First-principles data

transition-state theory on HSE06-D3(BJ)//r2SCAN+rVV10 run on amorphous SiO2 film surface with an areal OH density of 4.1/nm², bis(tert-butylimido)bis(dimethylamido)molybdenum adsorbed, 1.45 nm² cell (remark: not checked against measurements; one patch of a glass that a learned potential made; the slab has a lower form) finished: Arrhenius activation energy of molecular desorption (250 °C) = 1.34 eV, log10 of the rate constant of molecular desorption in s⁻¹ (150 °C) = 5.2, log10 of the rate constant of molecular desorption in s⁻¹ (250 °C) = 8.3, log10 of the rate constant of molecular desorption in s⁻¹ (350 °C) = 10.3, log10 of the rate constant of molecular desorption in s⁻¹ (450 °C) = 11.8